Computed values

crystal & system & method & remark & ΔE$_{seg}$ referenced to the film's central layers (negative if exothermic) [eV per La] \\
\hline
a free-standing (-111) film of 6 cation layers cut from monoclinic (P21/c) Hf0.5Zr0.5O2 & Hf and Zr in alternate planes, with 2 H2O taken up on each face, doped with 2 La for Hf and 1 O vacancy per 44 Å² cell, dopants in the outermost cation layer at the face with the higher vacuum level before doping & PBEsol on r2SCAN+rVV10 geometries & the same calculation in r2SCAN+rVV10 missed its lab check; includes a lasting rearrangement of the host & -1.070 \\
unsupported (101) thin film of I41/amd anatase TiO$_2$ with a thickness of 6 metal-atom layers & (2×1) surface supercell, unpassivated, 1 La_Ti + 1 F_O per 39 Å², dopants in the top cation layer & LDA on r2SCAN+rVV10 geometries & the same calculation in r2SCAN+rVV10 missed its lab check & -1.797 \\